Simulation summary

[r2SCAN+rVV10] C16H13N3S (space group P-1): energy above the convex hull = 222 meV/atom, E_coh = 5.15 eV atom⁻¹, crystallographic density D_x = 1.43 g cm⁻³
[DFT-r2SCAN] BaSrZr2O6 (space group P4/mmm): m_h* (ab plane) = 2.0 m₀, m*_h,∥c = 2.0 m₀
[r2SCAN+U] CoHPO4·H2O (space group R-3): magnetic moment per atom = 0.1 μB per atom
[DFT-r2SCAN] Ca2Ni2P (space group C2/c): mean Ca Bader volume = 13.9 Å^3, mean Ni Bader volume = 19.1 Å^3, mean P Bader volume = 23.3 Å^3
[DFT-r2SCAN] Rh2NiGe (space group Fmmm): worst-axis ρ_0λ = 14.8 ×10⁻¹⁶ Ω m², transport spin polarization = 30 %
[r2SCAN + spin-orbit coupling] RbYO2 (space group R-3m): energy separation of the spin-split valence bands = 0.00 meV, VB spin-splitting coefficient α = 0.00 eV Å, conduction-band spin splitting Δ_c = 0.00 meV, spin-splitting strength α in the conduction band = 0.00 eV Å
[r2SCAN+rVV10] C8H4N2S2 (space group P21/c): n(S 3p) per atom summed over filled states = 3.8, band center ε_3p − E_VBM of occupied S states = -3.64 eV
[DFT-r2SCAN] Sr3Ag3Ga8 (space group Immm): mean Sr Bader volume = 18.4 Å^3, mean Ag Bader volume = 22.2 Å^3, mean Ga Bader volume = 21.3 Å^3